Cl(C)–V(Si) in 4H-SiC [P63mc, No. 186] (on the hexagonal site of C and the quasi-cubic site of Si, net spin 2 μB at charge +1 and 1 μB at charge 0) was studied in HSE06 + one-dimensional multiphonon theory (remark: the spin is unsure; the carrier changes its orbital on the way; other routes probably dominate; such values missed their lab check badly, and real capture can be far faster), where its σp (direct multiphonon, 300 K, q = 0) equals 2.2e-21 cm², its σp (direct multiphonon, 150 K, q = 0) equals 1.6e-21 cm², its σp (direct multiphonon, 450 K, q = 0) equals 4.8e-21 cm², its direct multiphonon hole capture coefficient at 300 K for the defect in charge state 0 equals 2e-14 cm³/s and its activation energy of the hole capture cross section near 300 K for charge state 0 equals 0.03 eV.

A vacancy of O in rutile GeO2 [P42/mnm] (net spin 1 μB at charge +1 and 0 μB at charge 0) was studied in HISS + one-dimensional multiphonon theory with HSE06 coupling (remark: one charge is never the lowest (negative U); near or past the s-wave limit, so it only shows fast capture; such values missed their lab check badly, and real capture can be far faster), where its electron-capture cross section of the +1 charge state at 300 K, direct multiphonon process equals 1.3e-12 cm².

K(Al) in AlN (net spin 0 μB at charge +2 and 1 μB at charge +1) was studied in HISS + one-dimensional multiphonon theory with HSE06 coupling (remark: the spin is unsure; may be a broken-symmetry spin state; such values missed their lab check badly, and real capture can be far faster), where its σp (direct multiphonon, 300 K, q = +1) equals 5.4e-18 cm².

N(O) in zircon-type ZrSiO4 (net spin 2 μB at charge +3 and 1 μB at charge +2, in a metastable form at charge +2) was studied in HISS + one-dimensional multiphonon theory with HSE06 coupling (remark: one charge is never the lowest (negative U); the same atoms are lower as another defect; the repulsion is overstated; such values missed their lab check badly, and real capture can be far faster), where its σp (direct multiphonon, 300 K, q = +2) equals 1.7e-21 cm².

Ni(Ti) in rutile TiO2 [P42/mnm, No. 136] (net spin 1 μB at charge -1 and 2 μB at charge -2) was studied in DD-r2SCAN + one-dimensional multiphonon theory with HSE06 coupling (remark: depends on the cell's size; the host also self-traps holes; other routes probably dominate; such values missed their lab check badly, and real capture can be far faster), where its σp (direct multiphonon, 300 K, q = -2) equals 2.3e-18 cm².

Pt on Si's site next to interstitial F in diamond cubic Si [Fd-3m] (net spin 1 μB at charge 0 and 0 μB at charge -1, in a metastable form at charge 0) was studied in HSE06 + one-dimensional multiphonon theory (remark: from an extrapolated curve; other routes probably dominate; such values missed their lab check badly, and real capture can be far faster), where its electron-capture cross section of the 0 charge state at 300 K, direct multiphonon process equals 1.1e-20 cm², its electron-capture cross section of the 0 charge state at 150 K, direct multiphonon process equals 4.9e-24 cm², its electron-capture cross section of the 0 charge state at 450 K, direct multiphonon process equals 4.2e-19 cm², its electron capture coefficient Cn at 300 K by direct multiphonon capture, initial charge state 0 equals 2.3e-13 cm³/s, its apparent activation energy for thermally activated electron capture, from σn(T) near 300 K, capture at charge 0 equals 0.27 eV and its σp (direct multiphonon, 300 K, q = -1) equals 4.8e-18 cm².

P(N)–V(N) in GaN (net spin 1 μB at charge 0 and 0 μB at charge -1) was studied in r2SCAN + one-dimensional multiphonon theory with HSE06 coupling (remark: other routes probably dominate; such values missed their lab check badly, and real capture can be far faster), where its σp (direct multiphonon, 300 K, q = -1) equals 1.3e-23 cm².

Sn(In)–V(O) in c-In2O3 (on the In site with 6 O neighbours at a mean 2.19 Å, net spin 1 μB at charge +2 and 0 μB at charge +1) was studied in r2SCAN + one-dimensional multiphonon theory with HSE06 coupling (remark: one charge is never the lowest (negative U); the pair isn't bound at some charges; the host also self-traps holes; other routes probably dominate; the repulsion is overstated; such values missed their lab check badly, and real capture can be far faster), where its σp (direct multiphonon, 300 K, q = +1) equals 2.3e-24 cm².

F on O's site next to Sn on Si's site in α-quartz SiO2 [P3221] (net spin 1 μB at charge 0 and 0 μB at charge -1, in a metastable form at charge -1) was studied in HISS + one-dimensional multiphonon theory with HSE06 coupling (remark: it has rearranged away from the named sites; such values missed their lab check badly, and real capture can be far faster), where its electron-capture cross section of the 0 charge state at 300 K, direct multiphonon process equals 5.5e-22 cm².

Cu on B's site in BN [F-43m] (net spin 3 μB at charge +1 and 2 μB at charge 0) was studied in HSE06 + one-dimensional multiphonon theory (remark: such values missed their lab check badly, and real capture can be far faster), where its σp (direct multiphonon, 300 K, q = 0) equals 1.3e-15 cm², its σp (direct multiphonon, 150 K, q = 0) equals 1.7e-15 cm², its σp (direct multiphonon, 450 K, q = 0) equals 1.2e-15 cm², its direct multiphonon hole capture coefficient at 300 K for the defect in charge state 0 equals 1.6e-08 cm³/s and its activation energy of the hole capture cross section near 300 K for charge state 0 equals -0.01 eV.

Cu(Y) in cubic Y2O3 (on the Y site with 6 O neighbours at a mean 2.28 Å, net spin 1 μB at charge -1 and 0 μB at charge -2) was studied in DD-r2SCAN + one-dimensional multiphonon theory with HSE06 coupling (remark: it has rearranged away from the named sites; depends on where the coupling is taken; such values missed their lab check badly, and real capture can be far faster), where its electron-capture cross section of the -1 charge state at 300 K, direct multiphonon process equals 1.8e-17 cm².

Sb(Al) in rhombohedral LaAlO3 [R-3c, No. 167] (net spin 1 μB at charge +1 and 0 μB at charge 0) was studied in r2SCAN + one-dimensional multiphonon theory with HSE06 coupling (remark: one charge is never the lowest (negative U); such values missed their lab check badly, and real capture can be far faster), where its σp (direct multiphonon, 300 K, q = 0) equals 1.6e-22 cm².

Within HISS + one-dimensional multiphonon theory with HSE06 coupling, Ga(P) in GaP (net spin 2 μB at charge 0 and 1 μB at charge -1) (remark: the spin is unsure; the carrier changes its orbital on the way; from an extrapolated curve; other routes probably dominate; such values missed their lab check badly, and real capture can be far faster) is found to have a σp (direct multiphonon, 300 K, q = -1) of 1e-19 cm².

Cr(Mg) in MgO (net spin 3 μB at charge +1 and 4 μB at charge 0) was studied in HSE06 + one-dimensional multiphonon theory (remark: from an extrapolated curve; such values missed their lab check badly, and real capture can be far faster), where its electron-capture cross section of the +1 charge state at 300 K, direct multiphonon process equals 1.8e-14 cm², its electron-capture cross section of the +1 charge state at 150 K, direct multiphonon process equals 3.5e-14 cm², its electron-capture cross section of the +1 charge state at 450 K, direct multiphonon process equals 1.2e-14 cm², its electron capture coefficient Cn at 300 K by direct multiphonon capture, initial charge state +1 equals 3.4e-07 cm³/s and its apparent activation energy for thermally activated electron capture, from σn(T) near 300 K, capture at charge +1 equals -0.03 eV.

Within DD-r2SCAN + one-dimensional multiphonon theory with HSE06 coupling, Co on Si's site in Si2N2O [Cmc21] (net spin 6 μB at charge +1 and 5 μB at charge 0) (remark: from an extrapolated curve; near or past the s-wave limit, so it only shows fast capture; such values missed their lab check badly, and real capture can be far faster) is found to have a σp (direct multiphonon, 300 K, q = 0) of 5.6e-14 cm².

Within r2SCAN + one-dimensional multiphonon theory with HSE06 coupling, As(Al) in α-Al2O3 [R-3c, No. 167] (net spin 1 μB at charge -3 and 0 μB at charge -4, in a metastable form at charge -3) (remark: one charge is never the lowest (negative U); an unsure charge correction; the carrier changes its orbital on the way; other routes probably dominate; the repulsion is overstated; such values missed their lab check badly, and real capture can be far faster) is found to have an electron-capture cross section of the -3 charge state at 300 K, direct multiphonon process of 7.4e-24 cm².

Within HSE06 + one-dimensional multiphonon theory, Cl(S) in 2H-WS2 [P63/mmc, No. 194] (net spin 0 μB at charge +1 and 1 μB at charge 0) (remark: such values missed their lab check badly, and real capture can be far faster) is found to have a σp (direct multiphonon, 300 K, q = 0) of 2.7e-20 cm², a σp (direct multiphonon, 150 K, q = 0) of 8.3e-23 cm², a σp (direct multiphonon, 450 K, q = 0) of 5.6e-19 cm², a direct multiphonon hole capture coefficient at 300 K for the defect in charge state 0 of 4.1e-13 cm³/s and an activation energy of the hole capture cross section near 300 K for charge state 0 of 0.21 eV.

Within HSE06 + one-dimensional multiphonon theory, Hf(Si)–Mg(Si) in β-Si3N4 (net spin 1 μB at charge -1 and 0 μB at charge -2) (remark: from an extrapolated curve; other routes probably dominate; such values missed their lab check badly, and real capture can be far faster) is found to have a σp (direct multiphonon, 300 K, q = -2) of 4.9e-15 cm², a σp (direct multiphonon, 150 K, q = -2) of 7.2e-15 cm², a σp (direct multiphonon, 450 K, q = -2) of 5.1e-15 cm², a direct multiphonon hole capture coefficient at 300 K for the defect in charge state -2 of 5.7e-08 cm³/s and an activation energy of the hole capture cross section near 300 K for charge state -2 of 0.00 eV.

N(O) in monoclinic ZrO2 (on the O site with 3 Zr neighbours at a mean 2.09 Å, net spin 1 μB at charge +2 and 0 μB at charge +1, in a metastable form at charge +2) was studied in HISS + one-dimensional multiphonon theory with HSE06 coupling (remark: one charge is never the lowest (negative U); the host also self-traps holes; such values missed their lab check badly, and real capture can be far faster), where its σp (direct multiphonon, 300 K, q = +1) equals 1.2e-18 cm².

C(La) in hexagonal La2O3 [P-3m1, No. 164] (net spin 2 μB at charge -3 and 1 μB at charge -4) was studied in DD-r2SCAN + one-dimensional multiphonon theory with HSE06 coupling (remark: the same atoms are lower as another defect; from an extrapolated curve; such values missed their lab check badly, and real capture can be far faster), where its electron-capture cross section of the -3 charge state at 300 K, direct multiphonon process equals 6.5e-19 cm².

Within HSE06 + one-dimensional multiphonon theory, Si on As's site next to a vacancy of As in zinc-blende GaAs [F-43m] (net spin 1 μB at charge +1 and 0 μB at charge 0) (remark: one charge is never the lowest (negative U); one vibration describes it poorly; such values missed their lab check badly, and real capture can be far faster) is found to have a σp (direct multiphonon, 300 K, q = 0) of 7.3e-18 cm², a σp (direct multiphonon, 150 K, q = 0) of 2.2e-20 cm², a σp (direct multiphonon, 450 K, q = 0) of 4.5e-17 cm², a direct multiphonon hole capture coefficient at 300 K for the defect in charge state 0 of 1.1e-10 cm³/s and an activation energy of the hole capture cross section near 300 K for charge state 0 of 0.14 eV.

Mg on Sn's site in rutile SnO2 [P42/mnm] (net spin 1 μB at charge -1 and 0 μB at charge -2) was studied in DD-r2SCAN + one-dimensional multiphonon theory with HSE06 coupling (remark: the carrier changes its orbital on the way; other routes probably dominate; such values missed their lab check badly, and real capture can be far faster), where its electron-capture cross section of the -1 charge state at 300 K, direct multiphonon process equals 2.9e-22 cm².

C(O) in ordered Hf0.5Zr0.5O2 [Pc, No. 7] (on the O site with 2 Hf + 2 Zr neighbours at a mean 2.19 Å, net spin 1 μB at charge +3 and 0 μB at charge +2) was studied in HISS + one-dimensional multiphonon theory with HSE06 coupling (remark: it has rearranged away from the named sites; other routes probably dominate; such values missed their lab check badly, and real capture can be far faster), where its electron-capture cross section of the +3 charge state at 300 K, direct multiphonon process equals 2.3e-20 cm².

Hf(Ga)–V(Ga) in β-Ga2O3 [C2/m, No. 12] (on the Ga site with 4 O neighbours at a mean 1.84 Å and the Ga site with 4 O neighbours at a mean 1.84 Å, net spin 2 μB at charge 0 and 1 μB at charge -1) was studied in HISS + one-dimensional multiphonon theory with HSE06 coupling (remark: it has rearranged away from the named sites; one charge is never the lowest (negative U); from an extrapolated curve; such values missed their lab check badly, and real capture can be far faster), where its electron-capture cross section of the 0 charge state at 300 K, direct multiphonon process equals 1e-19 cm².